Computed values

Formula  Space group  Method  Result
GaGeTe3  Cmc21  r2SCAN+rVV10  CIELAB lightness L* 68; CIE a* 1; b* value -10; C* value in CIELAB color space 10
Be2MgP2  P-3m1  r²SCAN  valence-band separation Ev1 − Ev2 0.00 eV
SnZnLa2Se5  Cmc21  r2SCAN+rVV10  V/N 26 Å^3/atom
ZnIr4Zr2Sc  R-3m  r²SCAN  unscreened intraband plasma energy 4.06 eV; lowest plasmon excitation energy 13.90 eV; αs (opaque sample) 46 %; daylight transmittance of a 10 nm film 31 %; bandwidth of hyperbolic dispersion 0.00 eV; mean interband ε″ (800–2500 nm) 34
CrKRb2H6  Fm-3m  r²SCAN  electron DOS effective mass 2.1 mₑ; Nc at 300 K 7.4e+19 cm^-3; ΔE to next CB (same spin) 0.08 eV; energy offset ΔE to the next same-spin valence band 0.00 eV
PuMnBa2O6  Fm-3m  HSE  maximum absolute local magnetic moment on Mn (atomic-sphere integration) 3.90 μB; maximum absolute local magnetic moment on Pu (atomic-sphere integration) 2.71 μB; maximum absolute local magnetic moment on O (atomic-sphere integration) 0.10 μB
MnZn2SrF8  I-4  r2SCAN+U  Curie–Weiss temperature -0.45 K
InPtHo  P-62m  r²SCAN  V/N 21 Å^3/atom
YNaP2S6  P-1  r²SCAN  C24 -4.6 GPa; C25 1.6 GPa; C26 -2.9 GPa; C34 -9.3 GPa; C35 2.3 GPa; C36 2.4 GPa
AgCs2Br2F2  Cmce  HSE  maximum absolute local magnetic moment on Ag (atomic-sphere integration) 0.46 μB; maximum absolute local magnetic moment on Br (atomic-sphere integration) 0.12 μB; maximum absolute local magnetic moment on F (atomic-sphere integration) 0.11 μB
Sn4Au3RhBa2  P-4m2  r²SCAN  average partial charge on barium by Bader partitioning 1.32 e; average partial charge on rhodium by Bader partitioning -0.74 e; average partial charge on gold by Bader partitioning -1.02 e; average partial charge on tin by Bader partitioning 0.29 e
NbNiRh  Amm2  r²SCAN  average partial charge on niobium by Bader partitioning 1.29 e; average partial charge on nickel by Bader partitioning -0.42 e; average partial charge on rhodium by Bader partitioning -0.87 e
Sn2GaPd9  I4mm  r²SCAN  V/N 16 Å^3/atom
CrFe2Pd8  C2/m  r²SCAN  ΔEf -0.2 eV/atom
SbAsP2  R3m  r2SCAN+rVV10  real part of the dielectric constant at a wavelength of 633 nm 22; imaginary permittivity ε″ at 633 nm 21
Cu3Sr4Si  Pmm2  r²SCAN  intraband plasma frequency 2.73 eV; Fermi-surface rms average of vF 3.88 ×10⁵ m/s; ρ0 × λ 28.5 ×10⁻¹⁶ Ω m²; plasma frequency along the direction where it is lowest 1.61 eV; largest principal plasma frequency 3.31 eV; ρλ along the most favorable axis 20.2 ×10⁻¹⁶ Ω m²